HfSnO2S2 (Cmmm) (at 16 GPa) was studied in PBEsol, where its unit-cell edge length a equals 6.585 angstrom, its cell parameter along the b axis equals 8.366 angstrom, its c lattice constant equals 3.262 angstrom, its volumetric mass density equals 7.268 g/cm³ and its avg. NN distance rNN equals 2.159 angstrom.
Within PBEsol, KSbO3 (Pnma) is found to have a unit-cell edge length a of 5.626 angstrom, a cell parameter along the b axis of 7.966 angstrom, a c lattice constant of 5.639 angstrom, a volumetric mass density of 5.489 g/cm³, an avg. NN distance rNN of 2.134 angstrom and a shortest bond length from Sb to its first coordination sphere of 1.996 angstrom.
Within PBEsol, VBiTe4 (P2/m) (-2.4% (001) biaxial strain) is found to have a unit-cell edge length a of 5.839 angstrom, a cell parameter along the b axis of 3.694 angstrom, a c lattice constant of 7.737 angstrom, a volumetric mass density of 7.701 g/cm³, an avg. NN distance rNN of 2.733 angstrom and a shortest bond length from Te to its first coordination sphere of 2.653 angstrom.
HgCd5Se6 (P-3m1) (1 GPa) was studied in PBEsol, where its unit-cell edge length a equals 3.957 angstrom, its c lattice constant equals 19.52 angstrom, its volumetric mass density equals 7.758 g/cm³, its avg. NN distance rNN equals 2.800 angstrom, its shortest bond length from Se to its first coordination sphere equals 2.794 angstrom and its longest Se–X distance (X = first-shell neighbor) equals 2.835 angstrom.